Calculated properties

- Ge6Si3C [R3m]: vdW-DF DOS within ~0.2 eV of EF 0.055 states/eV per atom
- Ti-Nb-Ni compound Ti2Nb3Ni5 [P4/mmm]: DFT-HSE06 DOS within ~0.2 eV of EF 0.629 states/eV per atom
- GaAl4BP6 [Cm], +3% uniaxial deformation along [010]: DFT-HSE06 computed minimum vertical band gap 1.786 eV, mh* (harmonic average over directions) 0.380 m_e
- BaMn2Ge2 (barium manganese germanide) [I4/mmm], ε_biax = -1% in the (001) plane: DFT-r2SCAN magnetization M 1.08 Bohr magnetons per atom
- Mg3TeSe2 [Immm], ε_biax = +1% in the (010) plane: PET-OMat-S (machine-learned potential) E_strain 1.565 meV per atom, direction-averaged in-plane stress σip (positive for tension) 1.091 GPa
- Zr-Ni compound ZrNi7 [P-6m2], fixed NbNi7 cell: DFT-r2SCAN transverse elastic wave velocity in the polycrystal 2.699 km/s, Debye characteristic temperature from elastic data 404.2 K
- U-Ag-Ga compound UAgGa [P63/mmc]: PBEsol+SOC DOS within ~0.2 eV of EF 1.531 states/eV per atom, highest spin moment of any atom 2.331 Bohr magnetons, max. abs. orbital moment on a single atom 1.212 Bohr magnetons
- Sr3Mg2Ag2Bi4 [P-3m1], -1.2% biaxial strain in the (0001) plane: SCAN0 computed minimum vertical band gap 0.901 eV
- Hf4CoNi3Ge4 (hafnium cobalt nickel germanide) [I-42m], ε_biax = -2% in the (001) plane: GAM DOS within ~0.4 eV of EF 0.604 states/eV per atom
- In2Ga2B4AsP7 [P1], ordered P1 structure with 26% unlike-atom pairs: DFT-r2SCAN (remark: doubtful: a label or description may not fit the structure that was computed) heat of formation -0.19 eV/atom
- potassium hexafluoroosmate(V) [R-3]: DFT (LDA) (remark: doubtful) conduction-band effective mass 3.91 m_e
- Np-Ga compound NpGa3 [Pm-3m]: DFT-HSE06 computed band gap 0.00 eV
- β-tin(II) sulfide [Cmcm], ε_biax = +2% in the (010) plane: DFT-r2SCAN a-axis length 4.168 angstrom, lattice parameter b 11.71 angstrom, c 4.171 angstrom, mass density 4.918 g/cm^3, average nearest-neighbour interatomic distance 2.555 angstrom, minimum first-shell distance around Sn 2.555 angstrom; vs measured: unstrained SnS (herzenbergite, Pnma): density 5.197 g/cm³ (calculated from X-ray cell)
- LaTi7O12 [Im-3], on the lattice of LaMn7O12: DFT-HSE06 computed band gap 0.00 eV
- Zr-Cu-In compound Zr4CuIn3 [P4/mmm], fixed Zr4AuIn3 cell: SevenNet-0 (machine-learned potential) modulus of rigidity (Hill average) 20.60 GPa, Young's modulus (Voigt–Reuss–Hill average) 57.46 GPa, elastic constant C11 103.7 GPa, elastic constant C12 77.69 GPa, elastic constant C13 87.19 GPa, elastic constant C33 115.7 GPa
- Ga3B4N4P3 [R3m]: r2SCAN+rVV10 mean atomic volume 11.3 Å³ per atom
- C28H12F4N4O2S2 [P-1], pressure: 1 GPa: r2SCAN+D3(BJ) lowest ω_opt(Γ) (< 0 if imaginary) 57.15 cm⁻¹
- TaVPt2 [P4/mmm]: PET-OMat-S (machine-learned potential) modulus of rigidity (Hill average) 123.3 GPa, Young's modulus (Voigt–Reuss–Hill average) 313.5 GPa, elastic constant C11 481.9 GPa, elastic constant C12 62.48 GPa, elastic constant C13 141.8 GPa, elastic constant C33 400.5 GPa
- Co-Ni-Ag compound Co4Ni3Ag [P2/m]: MACE-MPA-0 (machine-learned potential) modulus of rigidity (Hill average) 88.76 GPa, Young's modulus (Voigt–Reuss–Hill average) 230.4 GPa, Poisson's ratio (Voigt–Reuss–Hill average) 0.298, speed of sound (longitudinal, polycrystalline) 5.828 km/s, transverse elastic wave velocity in the polycrystal 3.126 km/s, Debye characteristic temperature from elastic data 455.5 K
- Hf2Nb2Ge3 (hafnium niobium germanide) [C2/m]: DFT-PBEsol DOS within ~0.2 eV of EF 0.391 states/eV per atom
- In7P2As4Sb [R3m], pressure: 2 GPa: N12 mean atomic volume 27.1 Å³ per atom
- CsRbK2Ca4Bi4 [I4mm]: SCAN0 computed band gap 2.14 eV
- LaCuZn2Si (lanthanum copper zinc silicide) [Imm2]: DFT-PBEsol DOS within ~0.2 eV of EF 0.375 states/eV per atom
- Ni-Cu-Al compound Ni2CuAl [P4/mmm]: DFT-PBEsol a-axis length 3.646 angstrom, c 3.354 angstrom, mass density 7.746 g/cm^3, average nearest-neighbour interatomic distance 2.477 angstrom